Simulation summary

In2Ag2GeO6 (space group C2/m) was studied in GGA-PBEsol, where its elastic Debye temperature equals 298.0 K. ZrSi2O6 (space group P-31m) was studied in r²SCAN, where its elastic Debye temperature equals 885.0 K. MgCaH2N2 (space group Pnnm) was studied in PET-OMat-S (machine-learned potential), where its elastic Debye temperature equals 663.7 K. Within GGA-PBEsol, PtNbTi2 (space group Fm-3m) is found to have an elastic Debye temperature of 360.4 K. TlKRb2I4 (space group P2/m) was studied in GGA-PBEsol, where its elastic Debye temperature equals 109.2 K. Co7Mn (space group P4/mmm) was studied in MACE-MPA-0 (machine-learned potential), where its elastic Debye temperature equals 476.9 K. Within GGA-PBEsol, V5Ir (space group Cmmm) is found to have an elastic Debye temperature of 465.4 K. ZnAl3 (space group P-6m2) was studied in HISS, where its elastic Debye temperature equals 301.5 K.